We ran PET-OMAD-S (machine-learned potential) on B6N3SbP2 (P31m) (remark: doubtful: the cell and its end members may not have kept one structure) and found that its alloy formation enthalpy from the P3m1 parent compounds B2NP and B2NSb is 28.80 meV atom⁻¹.